DFT results

At the r2SCAN level, a Zn atom (bonded to 3 O; to 4 O without the defect; 2.14 Å from the defect) at an O vacancy (charge 0; the missing O was bonded to 1 In and 3 Zn; nearest metals In at 1.4 Å, Zn at 1.7 Å, Zn at 2.1 Å, Zn at 2.4 Å and Ga at 3.7 Å) in InGaZnO$_4$ quenched into the amorphous state at 270 K ps⁻¹ (remark: such values missed their lab check; a learned potential made the glass) shows a ⁶⁷Zn NMR quadrupolar coupling parameter C_Q of 41.0 MHz and a quadrupole asymmetry parameter η of 0.25.